Calculated properties

We ran r²SCAN on a Si dangling bond (backed by three O) with added OH near the interface of SiO2 on Si0.75Ge0.25(001) strained to Si (z = 3.6 Å into amorphous SiO2, with z = 0 at interface 2) (remark: one site in one model; the site was built around H, so may be tight; a lower structure may be missing; not checked against measurements) and found that its E_bind (>0 = bound) relative to free OH•, charge 0 before and after is 5.90 eV, its binding energy (positive if bound) relative to a free OH radical, Fermi level at the VBM of Si0.75Ge0.25 is 5.90 eV, its E_b relative to an isolated OH radical (positive if bound), E_F at midgap of Si0.75Ge0.25 is 5.90 eV and its OH binding energy (positive = bound), free-radical reference, Fermi level at the bottom of the Si0.75Ge0.25 conduction band is 5.90 eV.
When a Ga dangling bond (backed by three As) with added OH near the interface of HfO2 on GaAs(110) (0.9 Å into GaAs from interface 2, bottom GaAs (110) face / HfO2) is calculated with HISS (remark: one site in one model; the site was built around H, so may be tight; a lower structure may be missing; the passivant also bonds to other atoms; not checked against measurements), the E_bind (>0 = bound) relative to free OH•, charge 0 before and after is 4.55 eV, the binding energy (positive if bound) relative to a free OH radical, Fermi level at the VBM of GaAs is 3.23 eV, the E_b relative to an isolated OH radical (positive if bound), E_F at midgap of GaAs is 4.04 eV and the OH binding energy (positive = bound), free-radical reference, Fermi level at the bottom of the GaAs conduction band is 4.33 eV.